compound & system & method & remark & out-of-plane electric field in the film (negative if it opposes the polarization) [MV/cm] \\
\hline
Pca21 HfO$_2$(001) capacitor with NiO$_2$-terminated LaNiO$_3$(001) electrodes under short-circuit boundary conditions & 8 cation planes thick, cubic perovskite LaNiO3 strained to fit the film, abrupt single-domain model, polarization counted from cubic fluorite & LDA on r2SCAN+rVV10 geometries & not checked against measurements; the electrode is strained by up to 6.6%; an electrode reconstructed; sensitive to spin; a band edge is near the Fermi level in r2SCAN+rVV10, so carriers may spill into the film & 0.0 \\
(0001)-oriented wurtzite-type Zn$_{0.67}$Mg$_{0.33}$O between N-terminated MoN(0001) electrodes at zero bias & 8 cation planes thick, ordered alloy with zigzag chains of the rarer cation, NiAs-type MoN strained to fit the film, abrupt single-domain model & PBEsol on r2SCAN+rVV10 geometries & not checked against measurements; an electrode reconstructed; carriers spilled into the film in r2SCAN+rVV10, so barriers and fields reflect a pinned band edge, not the interface & -2.9 \\
shorted capacitor of tetragonal (P4mm) BaTiO3 (001) between Ru(0001) electrodes & 11 cation planes thick, ending in BaO, hcp Ru strained to fit the film, single domain & PBEsol on r2SCAN+rVV10 geometries & not checked against measurements; an interface reacted & 0.7 \\
short-circuited Pt(111)/wurtzite AlN(0001)/Pt(111) capacitor & 8 cation planes thick, fcc Pt strained to fit the film, abrupt single-domain model, with 1/3 N removed for each outermost cation at its top interface, polarized toward the top interface & PBEsol on r2SCAN+rVV10 geometries & not checked against measurements; an electrode reconstructed & -10.4 \\
a shorted capacitor of polar (Pca21) Hf0.5Zr0.5O2 (001) between Mo(110) electrodes & 8 cation planes thick, ordered alloy, bcc Mo strained to fit the film, abrupt single-domain model, polarization counted from cubic fluorite, with 1/2 O removed and 1/2 F added for each outermost cation at its top interface, polarized away from the top interface & r2SCAN+rVV10 & not checked against measurements & 0.1 \\
a shorted capacitor of polar (Pca21) Hf0.5Zr0.5O2 (001) on Ti-ended TiN(111) and under Mo(110) & 8 cation planes thick, ordered alloy, rock-salt TiN and bcc Mo strained to fit the film, abrupt single-domain model, polarization counted from cubic fluorite, polarized away from the top interface & r2SCAN+rVV10 & not checked against measurements; the film became distorted at an interface & -6.3 \\
a shorted capacitor of polar (Pca21) Hf0.5Zr0.5O2 (111) between Pt(111) electrodes & 6 cation planes thick, ordered alloy, fcc Pt strained to fit the film, abrupt single-domain model, polarization counted from cubic fluorite, with 1/2 O added for each outermost cation at its top interface, polarized away from the top interface & RPBE on r2SCAN+rVV10 geometries & not checked against measurements; an electrode reconstructed & -4.7 \\
shorted capacitor of wurtzite Al$_{0.67}$Sc$_{0.33}$N (0001) on Mo(110) and under Al(111) & 8 cation planes thick, ordered alloy with zigzag chains of the rarer cation, bcc Mo and fcc Al strained to fit the film, abrupt single-domain model, polarized toward the top interface & TASK on r2SCAN+rVV10 geometries & not checked against measurements & 0.8 \\
zero-bias MIM junction of FE ZrO$_2$(111) (Pca2_1) with Ru(0001) on both sides & 6 cation planes thick, hcp Ru strained to fit the film, abrupt single-domain model, polarization counted from cubic fluorite, with 1/2 O removed for each outermost cation at its top interface, polarized away from the top interface & TASK on r2SCAN+rVV10 geometries & not checked against measurements & 2.9 \\
zero-bias MIM junction of FE Hf$_{0.5}$Zr$_{0.5}$O$_2$(001) (Pca2_1) with W(110) on both sides & 8 cation planes thick, ordered alloy, bcc W strained to fit the film, abrupt single-domain model, polarization counted from cubic fluorite, with Ru in place of the metal of the electrode's first plane at its top interface, polarized away from the top interface & LDA on r2SCAN+rVV10 geometries & not checked against measurements & 0.3 \\
a shorted capacitor of polar (Pca21) Hf0.5Zr0.5O2 (111) between Ru(0001) electrodes & 6 cation planes thick, ordered alloy, hcp Ru strained to fit the film, abrupt single-domain model, polarization counted from cubic fluorite, with In in place of all the outermost cations and 1/2 O removed for each outermost cation at its top interface, polarized away from the top interface & RPBE on r2SCAN+rVV10 geometries & not checked against measurements & -4.4 \\
polar o-phase (Pca21) Hf$_{0.5}$Zr$_{0.5}$O$_2$(001) with RuAl(110) top and bottom contacts shorted together & 8 cation planes thick, ordered alloy, CsCl-type RuAl strained to fit the film, abrupt single-domain model, polarization counted from cubic fluorite, with 1/2 O added for each outermost cation at its top interface, polarized toward the top interface & RPBE on r2SCAN+rVV10 geometries & not checked against measurements & 0.4 \\